Calculations on a Ga atom (bonded to 5 O; 2.43 Å from the defect) at interstitial H (charge -1; as a hydroxyl; nearest metals Ga at 2.4 Å, Ga at 2.5 Å, Ga at 2.7 Å, Ga at 2.9 Å and Ga at 3.2 Å) in amorphous Ga2O3 with HSE06 on r2SCAN geometries (remark: such values missed their lab check; a learned potential made the glass; metals trap two of the electrons; includes a lasting rearrangement of the glass) yield a quadrupole coupling C_Q of ⁷¹Ga of 8.7 MHz.
Calculations on Ba on Zr's site in monoclinic ZrO2 (P21/c) (net spin 2 μB at charge +2 and 1 μB at charge +1) with hybrid DFT (HSE06) (remark: the same atoms are lower as another defect; the host itself traps this carrier about as well) yield a transition level above valence band (+2/+1) of 0.57 eV and a transition level below conduction band (+2/+1) of 4.72 eV.
With HSE06 on r2SCAN geometries, we obtain for a Zn atom (bonded to 4 O; 3.09 Å from the defect) at interstitial H (charge +1; as a hydroxyl; nearest metals Zn at 2.5 Å, In at 2.7 Å, Zn at 3.0 Å, Zn at 3.1 Å and Ga at 3.4 Å) in amorphous InGaZnO4 of low density (5.24 g/cm³) (remark: such values missed their lab check; a learned potential made the glass; includes a lasting rearrangement of the glass) a quadrupole coupling C_Q of ⁶⁷Zn of 25.5 MHz.
With DFT (r2SCAN), we obtain for an O atom (bonded to 4 In; to 3 In without the defect; 2.70 Å from the defect) at interstitial H (charge -1; as H on metal; nearest metals In at 1.8 Å, In at 2.2 Å, In at 2.8 Å, Ga at 3.6 Å and In at 3.6 Å) in amorphous In-Ga-Zn-O (In:Ga:Zn = 3:1:1) (remark: not checked against measurements; a learned potential made the glass; the structure isn't a minimum in HSE06; usually not the lowest form at this charge; includes a lasting rearrangement of the glass; without the cell's charged background, about 0.2 eV higher per unit of positive charge; with the core hole its sign may differ) an initial-state O 1s binding-energy shift (relative to its element's mean in the defect-free film) of -0.89 eV and an initial-state O 1s binding-energy shift (relative to the same atom without the defect) of 0.04 eV.
With DFT (PBEsol), we obtain for the band of the bend of OH bonded to Hf (mixed with the torsion of OH bonded to Si; one mode per cell) at the reacting site before the step O-H* + O-Hf(OH)3* → (O)2Hf(OH)2* + H2O (earlier: HfCl4 binds at O-H and loses Cl as HCl, then H2O replaces the grafted group's Cl with OH, releasing HCl (three times)) on amorphous SiO$_2$ slab bearing 4.1 OH per square nanometer of surface (1.5 nm² surface cell) (remark: not checked against measurements; one small patch, and a learned potential made the glass; less sure, as it couples to atoms that were held; rough, from few k-points) an infrared intensity (per cell, summed over both in-plane directions) of 140 km/mol.
Calculations on solid Mo(C2HF2N)(CO)5 (C2HF2N has SMILES [C-]#[N+]C(F)F) (molecular solid, space group: P-1, formula units per primitive cell: 2, packing: hypothetical, from the Cr analog) with r2SCAN+rVV10//rev-vdW-DF2 (remark: the same calculation in rev-vdW-DF2 missed its lab check on differences between like compounds; melting and decomposition are ignored; a very soft mode may overstate the entropy and pressure) yield a log10 of the vapor pressure in Pa (25 °C) of 1.3.
Calculations on the aqueous species Cu(C$_2$H$_6$O$_2$)(H$_2$O)$_2$⁺ (distorted T-shaped, singlet, ligand bound by 1 alcohol OH, protonated at alcohol O and coordinated alcohol O; ligand, in any protonation state: ethylene glycol) with B3LYP-D4/C-PCM with no outer waters yield a O-H bond length of the most positive H of 0.972 Å, a zero-point energy of 357.0 kJ/mol and a coordination number of Cu of 3.
With LAK on r2SCAN geometries, we obtain for α-Ga2O3 (R-3c) with Ta on 3.12% of the Ga sites (1.3×10²¹ cm⁻³) (periodic array of neutral dopants, at the undoped r2SCAN lattice, site symmetry 1, no spin-orbit coupling) (remark: not checked against measurements; another form is close in energy, and other methods may prefer it; one dopant per cell can't show mixed charge states) a number of free electrons per dopant of 1.
With optB88-vdW//rev-vdW-DF2, we obtain for the reaction Co(acac)3* + H* → Co(acac)2* + Hacac* on Co/Si-terminated CoSi2(110) (Hacac: acetylacetone (enol), acac: acetylacetonate) (remark: this method puts whole depositions too far uphill) a reaction energy (each species adsorbed separately) of -1.65 eV.
With r2SCAN+rVV10, we obtain for ClF3 adsorbed on a free monolayer of WS2 (coverage 0.72 per nm², intact) a deformation energy of the surface of 0.00 eV, a deformation energy of the adsorbate of 0.03 eV, an interaction energy of the deformed adsorbate and surface of -0.40 eV, a nonlocal dispersion term of the adsorption energy of -0.20 eV, a zero-point energy change on adsorption of 0.01 eV and a highest harmonic wavenumber of the adsorbate of 645 cm-1.
Calculations on La$_{Zr}$–v$_{O}$ in zircon (ZrSiO$_4$) (charge -2, spin 1/2, about Cs symmetry, nucleus: Zr with 7 O at 2.13 to 2.32 Å, with the most spin) with PBEsol on HSE06 geometries (remark: hardly checked against measurements for such a metal; the orbital term is left out, and may be large; the isotropic part lacks core polarization) yield an axial ⁹¹Zr hyperfine coupling b (A∥ = a + 2b) of -17.0 MHz.
Calculations on gaseous MnCp(CO)(NCMe) (name: (acetonitrile)(carbonyl)(cyclopentadienyl)manganese) with ωB97M-V//ωB97X-D3(BJ) (remark: not checked against measurements; a ground state's spin is unsure; the ion may have a lower form; spin-contaminated) yield an adiabatic electron affinity (the anion is rearranged) of 0.92 eV.